When the (11-20) surface of Ca4N2ClI (R-3m) (3.7 Å film) is calculated with DFT-r2SCAN, the ionization energy is 3.03 eV.
When a (110) slab of CaZn2Sb2 (Amm2, #38) (12.2 Å film) is calculated with DFT-r2SCAN (remark: doubtful: the cells may differ in a second way, such as a distortion that only some of them made, so their differences needn't come from the stated change), the ionization energy is 4.33 eV.
When a (010) slab of PbCd2SeTe2 (Cm, #8) (6.8 Å film) is calculated with DFT-HSE06, the ionization energy is 5.38 eV.
We ran HSE06+D3(BJ) on a two-dimensional (2D) nanosheet of Sb6S4Se2Te3 (Cm, #8) (1 layer) (remark: doubtful) and found that its ionization energy is 5.28 eV.
When the (110) surface of TaN (I41md) (5.1 Å film) is calculated with DFT-HSE06, the ionization energy is 3.30 eV.
We ran DFT (LDA) on a sheet of PdGeSe4 (P2/m) (2 layers) and found that its ionization energy is 5.62 eV.
When a two-dimensional (2D) nanosheet of Sn4GeS4Se6 (Cm, #8) (2 layers) is calculated with HSE06+D3(BJ), the ionization energy is 6.57 eV.
We ran DFT-r2SCAN on the (11-20) surface of Ca2SnTe3 (P-3m1) (6.7 Å film) and found that its ionization energy is 4.01 eV.
When a (10-10) slab of Cs2Sb2Al2O7 (P-3m1, #164) (9.9 Å film) is calculated with DFT-PBEsol, the ionization energy is 3.79 eV.
When the (001) surface of LaVO4 (I41/a) (11.9 Å film) is calculated with DFT (LDA), the ionization energy is 7.04 eV.
We ran WC on a neutral Mo vacancy in a sheet of HfMo2O8 (33-atom cell) (remark: doubtful) and found that its ionization energy is 7.83 eV.
When a (110) slab of AgBO2 (I-42d, #122) (11.5 Å film) is calculated with TASK, the ionization energy is 5.54 eV.
We ran BEEF-vdW on a (100) slab of Li2BaGeO4 (I-42m, #121) (8.1 Å film) and found that its ionization energy is 6.15 eV.
We ran DFT-HSE06 on a (100) slab of CdZnS2 (P-4m2, #115) (5.9 Å film) and found that its ionization energy is 6.46 eV.
When the (001) surface of monoclinic wolframite-type CuWO4 (P2/c) (10.0 Å film) is calculated with DFT-HSE06 (remark: not the ground state), the ionization energy is 8.71 eV.
When a (010) slab of Mg3S2Se (Immm, #71) (5.3 Å film) is calculated with DFT-r2SCAN, the ionization energy is 5.49 eV.
We ran DFT-HSE06 on a (100) slab of Cs3ReO4 (I-42m, #121) (13.4 Å film) and found that its ionization energy is 3.54 eV.
We ran DFT (LDA) on the (100) surface of La4CoCl5 (C2/m) (16.0 Å film) and found that its ionization energy is 2.90 eV.
We ran DFT (LDA) on a sheet of MgSn3O4 (C2/m) (2 layers) and found that its ionization energy is 4.73 eV.
We ran BLYP on a (110) slab of zircon-type ScVO4 (9.6 Å film) and found that its ionization energy is 7.34 eV.
When a (001) slab of NbGaF6 (Fm-3m, #225) (13.4 Å film) is calculated with DFT-HSE06, the ionization energy is 7.91 eV.
When a two-dimensional (2D) nanosheet of BiScTe3 (R3m, #160) (1 layer) is calculated with DFT (LDA) (remark: doubtful), the ionization energy is 5.33 eV.
We ran DFT-r2SCAN on a (001) slab of SnGe2 (C2/m, #12) (8.2 Å film, hydrogen-capped) and found that its ionization energy is 4.39 eV.
When the (110) surface of LaOH (F-43m) (11.9 Å film) is calculated with DFT (LDA), the ionization energy is 4.61 eV.
We ran PBEsol+D3(BJ) on a (11-20) slab of Ba2AuN (R3m, #160) (6.0 Å film) and found that its ionization energy is 1.86 eV.
When a (010) slab of RuBiSb (P2_1/c, #14) (13.6 Å film) is calculated with r2SCAN+rVV10, the ionization energy is 4.64 eV.
We ran HSEsol on a (010) slab of MgBe2Se3 (Cc, #9) (11.5 Å film) and found that its ionization energy is 6.41 eV.
When a (110) slab of Ge2Si3 (C2/c, #15) (9.3 Å film, hydrogen-capped) is calculated with DFT-PBEsol, the ionization energy is 4.74 eV.
When a V_Se^0 center (3-fold site) in a sheet of Mg2Al2S2Se3 (36-atom cell) is calculated with DFT-PBEsol, the ionization energy is 4.81 eV.
We ran DFT-PBEsol on a (100) slab of KMoPO5Cl (P4/nmm, #129) (6.4 Å film) and found that its ionization energy is 4.72 eV.
When a (11-20) slab of Na2ScO6I (R-3, #148) (8.2 Å film) is calculated with HISS, the ionization energy is 7.80 eV.
When a two-dimensional (2D) nanosheet of ZrS2Br2 (P-1, #2) (4 layers) is calculated with DFT (LDA) (remark: doubtful: the cell may not be fully relaxed), the ionization energy is 6.18 eV.